HfTa2WO10 in P4mm, No. 99
functional: r2SCAN+SOC
computed min. direct gap: 2.085 eV